Calculated properties

Ga4P2AsSb (P-42m); PET-OMAD-S (machine-learned potential) (remark: without LO-TO splitting); highest optical phonon frequency at Γ: 330 1/cm